Simulation summary

r2SCAN+rVV10 gives tetragonal InGaSb2(100) [zincblende (110)] grown on paraelectric barium aluminate (0001) a work per unit area to separate the interface into two free surfaces of 0.642 J/m2, a minimum interfacial distance of 2.29 Å and an interfacial dipole of 0.719 eV.
r2SCAN+rVV10 gives tetragonal zirconium trialuminide (001) grown on tetragonal BST50(110) [perovskite (100)] (remark: this method failed a lab check: work of separation) a work per unit area to separate the interface into two free surfaces of 2.59 J/m2.